Simulation summary

RPBE run on Ta at the coincidence interface of Ir(111) with bcc Ta(110), one impurity atom per 0.77 nm², near-coincidence match of 6:5 surface cells, in-plane rotation 19.5°, misfit accommodated by straining the tantalum 0.8% and -1.3% (remark: not checked against measurements; an idealized interface, with no sites tried inside the Ta) finished: min E_seg vs. substitutional solute in bulk Ir (E_seg < 0: segregation favored) = 0.08 eV
PBEsol run on Co solute at the fcc Ir Σ5 (001) twist grain boundary, one solute per 0.74 nm² of boundary area (remark: the same calculation in r2SCAN missed its lab check) finished: min E_seg vs. substitutional solute in bulk Ir (E_seg < 0: segregation favored) = -0.23 eV